Computed values

With HSE06-D3(BJ)//r2SCAN+rVV10, we obtain for the reaction [C5H13O2Si]* + Ru(dmbd)(CO)3 → [C5H13O2Si]Ru(dmbd)(CO)2* + CO (Ru(dmbd)(CO)3 = tricarbonyl(2,3-dimethylbutadiene)ruthenium) at a full inhibitor layer of trimethoxy(propyl)silane (bound by Si(nPr)(OMe)3 + H* → SiC5H13O2* + CH4O; 2.8 per nm²) on amorphous SiO2 film surface with an areal OH density of 4.1/nm² (slab cell with a surface area of 1.45 nm²) (remark: not checked against measurements; one patch of a glass that a learned potential made; the slab has a lower form) a ΔE_TS (vs. separated reactants) of 1.46 eV, an E_TS − E_IS, with the adsorbed state as initial state (IS) of 2.07 eV, a final-state energy with products adsorbed, relative to reactants at infinite separation of 1.36 eV and a reaction energy between isolated reactants and isolated products of 1.47 eV.